skutterudite NiSb3
functional: r2SCAN
n(Ni 3d) per atom summed over filled states: 8.9
occupied Ni 3d band center relative to the Fermi level: -2.65 eV
n(Sb 5s) per atom summed over filled states: 1.8
occupied Sb 5s band center relative to the Fermi level: -9.66 eV
n(Sb 5p) per atom summed over filled states: 3.3
occupied Sb 5p band center relative to the Fermi level: -3.59 eV

Ba5In4Bi5 in P4nc, #104
functional: r²SCAN+rVV10
n(Ba 5p) per atom summed over filled states: 6.0
occupied Ba 5p band center relative to the Fermi level: -13.65 eV
n(In 5s) per atom summed over filled states: 1.3
occupied In 5s band center relative to the Fermi level: -5.21 eV
n(In 5p) per atom summed over filled states: 2.2
n(Bi 6s) per atom summed over filled states: 1.8

Ca2InSn3 in Cmmm, #65
functional: r2SCAN
n(Sn 5p) per atom summed over filled states: 3.0
occupied Sn 5p band center relative to the Fermi level: -2.30 eV

In3Al5O12 in Ia-3d, #230
functional: r2SCAN
n(O 2p) per atom summed over filled states: 5.1
occupied O 2p band center relative to the valence band maximum: -2.21 eV

Y6NiTe5 in C2/m
functional: r²SCAN+rVV10
n(Y 4d) per atom summed over filled states: 2.1
occupied Y 4d band center relative to the Fermi level: -2.53 eV
n(Ni 3d) per atom summed over filled states: 8.7
occupied Ni 3d band center relative to the Fermi level: -2.16 eV
n(Te 5s) per atom summed over filled states: 1.7
occupied Te 5s band center relative to the Fermi level: -12.24 eV

Ti2Fe2CoPtAl2 in P-4m2, #115
functional: r2SCAN
n(Ti 3d) per atom summed over filled states: 2.9
occupied Ti 3d band center relative to the Fermi level: -2.30 eV
n(Fe 3d) per atom summed over filled states: 7.0
occupied Fe 3d band center relative to the Fermi level: -1.51 eV
n(Co 3d) per atom summed over filled states: 7.9
occupied Co 3d band center relative to the Fermi level: -2.19 eV

Rb2CeNpN4 in P2/m
functional: r2SCAN
n(Np 6d) per atom summed over filled states: 1.9
occupied Np 6d band center relative to the valence band maximum: -2.70 eV
n(Np 5f) per atom summed over filled states: 3.8
occupied Np 5f band center relative to the valence band maximum: -1.22 eV
n(N 2p) per atom summed over filled states: 3.9
occupied N 2p band center relative to the valence band maximum: -1.97 eV

K3Nd(C2O4)3·3H2O in P-1
functional: r²SCAN+rVV10
n(K 3p) per atom summed over filled states: 6.0
occupied K 3p band center relative to the valence band maximum: -11.14 eV
n(Nd 5d) per atom summed over filled states: 1.2
occupied Nd 5d band center relative to the valence band maximum: -3.90 eV
n(H 1s) per atom summed over filled states: 0.4
occupied H 1s band center relative to the valence band maximum: -6.65 eV

Mg2PdCu in P4/mmm
functional: r2SCAN
n(Pd 4d) per atom summed over filled states: 9.7
occupied Pd 4d band center relative to the Fermi level: -3.27 eV
n(Cu 3d) per atom summed over filled states: 9.9
occupied Cu 3d band center relative to the Fermi level: -3.09 eV

Ti2Ag3 in P4/nmm, #129
functional: r2SCAN
n(Ti 3d) per atom summed over filled states: 2.9
occupied Ti 3d band center relative to the Fermi level: -1.42 eV
n(Ag 4d) per atom summed over filled states: 9.7
occupied Ag 4d band center relative to the Fermi level: -5.39 eV

Pt7Al2Sn in I4/mmm, #139
functional: r2SCAN
n(Pt 5d) per atom summed over filled states: 9.1
occupied Pt 5d band center relative to the Fermi level: -3.29 eV
n(Al 3p) per atom summed over filled states: 2.2
occupied Al 3p band center relative to the Fermi level: -4.14 eV
n(Sn 5s) per atom summed over filled states: 1.4
occupied Sn 5s band center relative to the Fermi level: -8.21 eV

Ba2IrIn6 in P-3m1
functional: r2SCAN
n(In 5p) per atom summed over filled states: 2.1
occupied In 5p band center relative to the Fermi level: -2.49 eV

ThHTeBr in R3m, #160
functional: r²SCAN+rVV10
n(Th 6d) per atom summed over filled states: 2.5
n(Th 5f) per atom summed over filled states: 0.6
occupied Th 5f band center relative to the valence band maximum: -1.61 eV
n(H 1s) per atom summed over filled states: 1.1
occupied H 1s band center relative to the valence band maximum: -3.54 eV
n(Te 5s) per atom summed over filled states: 1.7

C17H15BrO2 in P21
functional: r²SCAN+rVV10
n(C 2p) per atom summed over filled states: 2.8
occupied C 2p band center relative to the valence band maximum: -5.11 eV
n(H 1s) per atom summed over filled states: 0.7
occupied H 1s band center relative to the valence band maximum: -5.89 eV
n(O 2p) per atom summed over filled states: 4.5
occupied O 2p band center relative to the valence band maximum: -4.00 eV

C23H19N3S2 in C2, #5
functional: r²SCAN+rVV10
n(C 2p) per atom summed over filled states: 2.8
occupied C 2p band center relative to the valence band maximum: -4.70 eV
n(H 1s) per atom summed over filled states: 0.7
occupied H 1s band center relative to the valence band maximum: -5.51 eV
n(N 2p) per atom summed over filled states: 3.5
occupied N 2p band center relative to the valence band maximum: -3.40 eV

Na2TeBr6 in R-3, #148
functional: r²SCAN+rVV10
n(Te 5s) per atom summed over filled states: 2.0
occupied Te 5s band center relative to the valence band maximum: -10.69 eV
n(Te 5p) per atom summed over filled states: 2.8
n(Br 4p) per atom summed over filled states: 5.4
occupied Br 4p band center relative to the valence band maximum: -1.47 eV

C24H30N8O6S2 in P-1
functional: r²SCAN+rVV10
n(C 2p) per atom summed over filled states: 2.8
occupied C 2p band center relative to the valence band maximum: -5.02 eV
n(H 1s) per atom summed over filled states: 0.6
occupied H 1s band center relative to the valence band maximum: -6.80 eV
n(O 2p) per atom summed over filled states: 4.9
occupied O 2p band center relative to the valence band maximum: -3.95 eV

Tl2W2O7 in P21/c, #14
functional: r2SCAN
n(Tl 6s) per atom summed over filled states: 1.8
occupied Tl 6s band center relative to the valence band maximum: -2.88 eV
n(Tl 6p) per atom summed over filled states: 0.5
occupied Tl 6p band center relative to the valence band maximum: -3.46 eV
n(W 5d) per atom summed over filled states: 3.1
occupied W 5d band center relative to the valence band maximum: -4.72 eV

TlSO2Cl in P21, #4
functional: r²SCAN+rVV10
n(Tl 6s) per atom summed over filled states: 2.0
occupied Tl 6s band center relative to the valence band maximum: -2.57 eV
n(Tl 6p) per atom summed over filled states: 0.5
occupied Tl 6p band center relative to the valence band maximum: -2.53 eV
n(S 3p) per atom summed over filled states: 2.3
occupied S 3p band center relative to the valence band maximum: -5.68 eV

Ba3AsS in P21/m
functional: r²SCAN+rVV10
n(Ba 5p) per atom summed over filled states: 6.0
occupied Ba 5p band center relative to the Fermi level: -14.25 eV
n(As 4s) per atom summed over filled states: 1.8
occupied As 4s band center relative to the Fermi level: -9.69 eV
n(As 4p) per atom summed over filled states: 5.0
occupied As 4p band center relative to the Fermi level: -1.75 eV

LaCe3Ac4N8 in R-3m, #166
functional: r2SCAN
n(N 2p) per atom summed over filled states: 3.9
occupied N 2p band center relative to the Fermi level: -2.32 eV

Ti3Sn2V(PO4)6 in R3, #146
functional: r²SCAN+U
n(V 3d) per atom summed over filled states: 3.1
occupied V 3d band center relative to the valence band maximum: -3.04 eV
n(P 3p) per atom summed over filled states: 1.0
occupied P 3p band center relative to the valence band maximum: -7.65 eV
n(O 2p) per atom summed over filled states: 5.0
occupied O 2p band center relative to the valence band maximum: -5.41 eV

KNiPaTe3 in P21/m, #11
functional: r²SCAN+rVV10
n(K 3p) per atom summed over filled states: 6.0
occupied K 3p band center relative to the Fermi level: -14.98 eV
n(Ni 3d) per atom summed over filled states: 8.9
occupied Ni 3d band center relative to the Fermi level: -1.69 eV
n(Pa 6d) per atom summed over filled states: 3.0
n(Pa 5f) per atom summed over filled states: 1.7

Mg6Cu2Ag in Immm, #71
functional: r2SCAN
n(Cu 3d) per atom summed over filled states: 9.9
occupied Cu 3d band center relative to the Fermi level: -3.35 eV
n(Ag 4d) per atom summed over filled states: 9.9
occupied Ag 4d band center relative to the Fermi level: -5.41 eV